Calculated properties

Calculations on CuZnF5 (P2_1/c, #14) with r²SCAN+U yield a modulus of elasticity in shear of 21 GPa and an elastic modulus of 57 GPa.
Calculations on LaNiO3 (P6_3/mmc, #194) with r2SCAN yield a modulus of elasticity in shear of 86 GPa and an elastic modulus of 223 GPa.
With r²SCAN+rVV10, we obtain for In4SnSe2S6 (R3m, #160) a modulus of elasticity in shear of 21 GPa and an elastic modulus of 56 GPa.
Calculations on LiGa3Al2Te2Se6 (C2, #5) with r²SCAN+rVV10 yield a modulus of elasticity in shear of 22 GPa and an elastic modulus of 56 GPa.
With r2SCAN, we obtain for CuReO4 (P2/c, #13) a modulus of elasticity in shear of 35 GPa and an elastic modulus of 95 GPa.
Calculations on ordered Ca2Sn0.5Ge0.5 (P2_1/m, #11) with r2SCAN yield a modulus of elasticity in shear of 20 GPa and an elastic modulus of 51 GPa.
With r2SCAN, we obtain for ScWB3 (Cmcm, #63) a modulus of elasticity in shear of 235 GPa and an elastic modulus of 543 GPa.
With r2SCAN, we obtain for NaNd3SiS7 (P63) a modulus of elasticity in shear of 37 GPa and an elastic modulus of 95 GPa.
With r2SCAN, we obtain for Ta5C4N (P6_3/mmc, #194) a modulus of elasticity in shear of 208 GPa and an elastic modulus of 518 GPa.
With r2SCAN, we obtain for ThMn7Pt23Au (Amm2, #38) a modulus of elasticity in shear of 71 GPa and an elastic modulus of 193 GPa.
Calculations on NaLi2In3Rh4F24 (R-3, #148) with r2SCAN yield a modulus of elasticity in shear of 25 GPa and an elastic modulus of 62 GPa.
Calculations on Ti2V10W3Ag5 (P4/mmm) with PBEsol yield a modulus of elasticity in shear of 40 GPa and an elastic modulus of 112 GPa.